Task: estimate the DFT (r2SCAN) result for V_Sc (q = 0) in Co3Ti2Sc (P4/mmm, no. 123) (24 atoms per supercell) (remark: doubtful).
Answer: electronic density of states near the Fermi level (within about 0.4 eV) 0.468 states/eV per atom, spin polarisation in the vicinity of the Fermi level 45.30 %, total spin moment ms of the cell 6.01 μ_B and largest on-site spin moment 1.295 μ_B

Task: estimate the hybrid DFT (HSE06) result for SnCuScS3(1 1 0) (Cmc21, no. 36) (thickness t = 3.6 Å).
Answer: calculated bandgap 2.63 eV

Task: estimate the DFT-PBEsol result for CdTl2GeS4 (I-42m, no. 121).
Answer: bulk modulus 34 GPa

Task: estimate the hybrid DFT (HSE06) result for Nb_Hf (site 3 of 3) in TiHf3O8 (Pm, no. 6) (1 of 12 replaced) (remark: doubtful: two programs disagree under PBEsol).
Answer: substitutional energy 2.73 eV

Task: estimate the DFT-PBEsol result for V_N (q = 0) (site 2 of 4) in Ti2ZrN3 (P-3m1, no. 164) (48 atoms per supercell).
Answer: electronic density of states near the Fermi level (within about 0.4 eV) 0.382 states/eV per atom

Q: What does DFT-PBEsol give for Bi2CuK5 (R-3m, no. 166)?
A: The ΔEf is -0.29 eV per atom.

Task: estimate the DFT-PBEsol result for the (100) surface of SrMnSi (P4/nmm) (3.9 Å film).
Answer: average distance from each atom to its closest neighbor 2.550 Å, film thickness measured between the outermost atomic centers 2.296 Å and closest atom–atom distance 2.313 Å

Q: What does MACE-MPA-0+D3(BJ) (machine-learned potential) give for Ni4ZrHf2As4 (I-42m, no. 121)?
A: The ΔEf is -0.69 eV per atom.

Q: What does r2SCAN+D3(BJ) give for a sheet of WMo2S5Te (Cm) (1 layer)?
A: The ΔEf is -0.81 eV per atom.

Q: What does hybrid DFT (HSE06) give for Ga3Al2As3Sb2 (Cm)?
A: The calculated min. direct gap is 1.384 eV.

Task: estimate the vdW-DF2 result for Au_Ni (site 2 of 2) in Cu5Ni3Pt2 (P-6m2, no. 187) (16.7% Au-doped).
Answer: electronic density of states near the Fermi level (within about 0.4 eV) 0.830 states/eV per atom and largest on-site spin moment 0.159 μ_B

Q: What does DFT-PBEsol give for Pb3MgS2Se2(10-10) (R-3m, no. 166) (thickness t = 5.9 Å)?
A: The specific surface energy is 0.50 J m⁻².

Task: estimate the DFT (r2SCAN) result for Sn2Al3RuSc3 (P-62m, no. 189).
Answer: average volume per atom 19.6 Å3/atom

Q: What does r2SCAN+D4 give for I_Zn (q = 0) in ZnSbI (Cmcm, no. 63) (30 atoms per supercell) (remark: doubtful)?
A: The total spin moment ms of the cell is 0.254 μ_B and the largest on-site spin moment is 0.043 μ_B.

Q: What does DFT (r2SCAN) give for Hf_Ca (site 1 of 3) in Y3Ca5S8 (R-3m, no. 166) (1 of 10 replaced) (remark: doubtful)?
A: The substitutional energy is 2.80 eV.

Task: estimate the DFT-PBEsol result for Y25Sb5Se18Cl2 (C2, no. 5) (closely spaced dopants) (remark: doubtful: the reference from which the result counts may be unsound).
Answer: defect pairing energy (negative when pairing is favourable) -0.142 eV

Q: What does DFT (r2SCAN) give for Sb_S in Sc2CS (P63/mmc, no. 194) (1 of 8 replaced)?
A: The substitutional energy is 4.51 eV.

Task: estimate the DFT (r2SCAN) result for the (11-20) surface of BaAgP (P63/mmc) (6.6 Å film).
Answer: ionization potential 3.58 eV

Task: estimate the DFT-PBEsol result for CdTlAsBr6 (P312, no. 149).
Answer: calculated largest energy gap near the Fermi level 2.390 eV and calculated energy separation between the highest filled and lowest empty states 2.390 eV

Q: What does hybrid DFT (HSE06) give for Te_Sb in Sr2SbBr (R-3m, no. 166) (1 of 7 replaced) (remark: doubtful: it includes the strain energy of another functional's geometry)?
A: The substitutional energy is -0.48 eV.

Task: estimate the PET-OMat-S (machine-learned potential) result for Sb substituting for Sn in Nb6IrSn (Pm-3) (1 in 4).
Answer: substitutional energy -0.31 eV

Task: estimate the DFT-PBEsol result for a neutral Co-on-Sb antisite in CoSb2O6 (P-31m) (27-atom cell) (remark: not the ground state).
Answer: total spin moment ms of the cell 11 μ_B and largest on-site spin moment 2.726 μ_B

Q: What does DFT (r2SCAN) give for BiCa4Te2I(1 0 0) (I4/mmm, no. 139) (thickness t = 9.5 Å)?
A: The calculated min. direct gap is 1.473 eV.

Q: What does hybrid DFT (HSE06) give for GaAl6PAs6 (R3m)?
A: The calculated largest energy gap near the Fermi level is 2.108 eV and the calculated energy separation between the highest filled and lowest empty states is 2.108 eV.

Q: What does HISS give for MnBiO3(1 0 0) (Pnma, no. 62) (thickness t = 8.4 Å) (remark: doubtful: this k-mesh is coarse for a metal)?
A: The ionization potential is 6.29 eV.

Task: estimate the DFT-PBEsol result for ScTbGe(0 0 1) (I4/mmm, no. 139) (thickness t = 7.7 Å).
Answer: specific surface energy 0.87 J m⁻²

Q: What does DFT-PBEsol give for As_P (q = 0) (site 1 of 3) in Nb4AsP3 (Pc, no. 7) (32 atoms per supercell, pure elements as reference)?
A: The formation energy E_f is 0.78 eV.

Q: What does rev-vdW-DF2 give for Ge_V (q = 0) (6-fold site) in GaV5Ge2 (C2/c, no. 15) (32 atoms per supercell, pure elements as reference) (remark: doubtful: it includes the strain energy of another functional's geometry)?
A: The formation energy E_f is 1.88 eV.

Task: estimate the DFT-PBEsol result for Y2PrMg5 (Fmmm, no. 69).
Answer: electronic density of states near the Fermi level (within about 0.4 eV) 1.439 states/eV per atom, spin polarisation in the vicinity of the Fermi level 41.57 % and largest on-site spin moment 2.108 μ_B

Task: estimate the HSEsol result for Y5GeTe4(0 0 1) (I4/m, no. 87) (thickness t = 12.0 Å).
Answer: electronic density of states near the Fermi level (within about 0.2 eV) 0.418 states/eV per atom

Task: estimate the SevenNet-0 (machine-learned potential) result for Mg2YAg (F-43m) (remark: without LO-TO splitting).
Answer: top zone-centre optical mode 209 cm^-1

Task: estimate the DFT (r2SCAN) result for NiRu3Y4(1 0 0) (I4/mmm, no. 139) (thickness t = 7.1 Å).
Answer: work function φ 3.79 eV